Simulation summary

compound, method, remark, shortest bond from adsorbate Mo to surface N [Å], shortest bond from adsorbate Mo to surface Mo [Å], shortest bond from adsorbate F to surface Mo [Å], shortest bond from adsorbate P to surface Mo [Å], longest Mo-P bond length within the adsorbate [Å], longest F-P bond length within the adsorbate [Å]
adsorbed Mo(NH3)P(PF3) on β-phase Mo2N(001) with a mixed Mo–N termination, rev-vdW-DF2, "some starts fell apart, so it may be short-lived", 2.04, 2.48, 2.29, 2.54, 2.55, 1.74